First-principles data

Crystal, Case, Method, Remark, "log10 uptake-rate ratio, W(110) over Si3N4, at 150 °C (lower bound)", Upper limit of log10(R_W(110)/R_Si3N4) for uptake at 150 °C
W(110) (bare) against a-Si3N4 terminated by NH2 at 4.3 per nm² and NH at 4.3 per nm², "initial uptake of Hf(NO3)4 after the inhibitor bis(dimethylamino)dimethylsilane (100 Pa; a full layer wherever it stays), precursor pressure at the surface 10 Pa", transition-state theory on rev-vdW-DF2//r²SCAN+rVV10 (no better than guessing on published processes), "this method missed its lab check on sticking probabilities; first steps on ideal surfaces, not a film's selectivity; one patch of a glass that a learned potential made; the limits are for a further step that takes 1 s or no time; the slab has a lower form; this approach missed its lab check on selectivity; uptake on Si3N4 may be too high; uptake on W(110) may be too high", 0.0, 1.6